* MgZn3S4 (space group Cm, no. 8), (010) facet, 3.8 Å film: SG4 (remark: doubtful: it includes the strain energy of another functional's geometry) γ_surf 0.4 J/m2
* TiPt3 (space group I4/mmm, no. 139), (100) facet, 5.8 Å film: PBEsol γ_surf 2.6 J/m2